DFT results

Task: estimate the r²SCAN result for monoclinic tantalum niobium carbide (Ta4Nb2C5) [C2/m].
Answer: formation energy -0.71 eV per atom

Task: estimate the r²SCAN result for AcRh2Al5 [Immm].
Answer: volume 18.9 Å³ per atom

Task: estimate the r²SCAN result for monoclinic Pd-Au-Bi compound Pd6AuBi2 [C2/m].
Answer: volume 17.5 Å³ per atom

Q: What does r²SCAN give for hexagonal palladium indium telluride (Pd6In2Te) [P-62m]?
A: The mean Bader basin volume (Pd) is 17.7 Å³, the mean Bader basin volume (In) is 15.8 Å³ and the mean Bader basin volume (Te) is 18.3 Å³.

Task: estimate the r2SCAN+rVV10 result for triclinic CdBrCl2 [P-1].
Answer: electron effective mass 1.40 electron masses

Task: estimate the r²SCAN result for hexagonal magnesium zinc antimonide (Mg14ZnSb) [P-6m2].
Answer: reflectance (450 nm) 86 %, reflectance (550 nm) 85 %, reflectance (633 nm) 85 % and reflectance (650 nm) 85 %

Task: estimate the r2SCAN+rVV10 result for Tl3NbSe2S2 [Fmm2].
Answer: electron density of states mass 1.9 m_e, effective density of conduction states at 300 K 6.6e+19 per cm³, distance to the next conduction band 0.04 eV, hole mass 0.58 m_e, hole density of states mass 0.66 m_e and effective density of valence states at 300 K 1.3e+19 per cm³

Q: What does r²SCAN give for Ce2AsON [P3m1]?
A: The nearest neighbours (Ce–N) is 2.26 Å, the nearest neighbours (Ce–O) is 2.34 Å and the nearest neighbours (Ce–As) is 3.01 Å.

Q: What does r²SCAN give for monoclinic Sc2FeGeSi [C2/m] (remark: metallic, and in good metals electrons carry most of the heat)?
A: The bulk over shear modulus is 1.45, the longitudinal sound speed is 6.48 km/s, the transverse sound speed is 3.88 km/s, the mean sound speed is 4.30 km/s, the Debye temperature is 499 K and the minimum lattice thermal conductivity is 1.2 W/(m K).

Q: What does r²SCAN give for Y3Co2Sn4 [C2/m]?
A: The shear modulus is 44.2 GPa, the Young's modulus is 111 GPa, the Poisson ratio is 0.26, the density is 6.95 g/cm³, the hydrostatic bulk modulus is 76.0 GPa and the universal anisotropy index is 0.78.

Task: estimate the r2SCAN+U result for tetragonal calcium chromium niobium oxide (Ca2CrNbO6) [I4/m].
Answer: electron mass (in the ab plane) 0.48 m_e

Q: What does r²SCAN give for orthorhombic hafnium silver carbide (Hf2AgC) [Cmcm]?
A: The absorption of a small sphere in water (400 to 700 nm) is 19 μm²/μm³ and the absorption of a small sphere in water (700 to 1350 nm) is 5.8 μm²/μm³.

Task: estimate the r²SCAN result for orthorhombic Mg-Au-Al compound Mg8Au2Al [Imm2].
Answer: permittivity at 633 nm (ε1) -15 and permittivity at 633 nm (ε2) 33

Q: What does r²SCAN give for the 119Sn Mössbauer spectrum of La3Pt2Sn4 [C2/m]?
A: The mean isomer shift against CaSnO3 or SnO2 is 1.87 mm/s.

Q: What does r²SCAN give for hexagonal Nb4GeSiC2 [P-6m2]?
A: The bulk modulus is 211 GPa.

Q: What does r2SCAN+rVV10 shifted to the HSE06 gap give for monoclinic CsAsS2 [C2/c]?
A: The computed onset above band gap is 0.05 eV, the onset of direct absorption at 10 per μm is 3.23 eV, the direct absorption at 589 nm is 0.00 per μm and the efficiency of an ideal solar cell 0.5 μm thick by direct absorption is 7.2 %.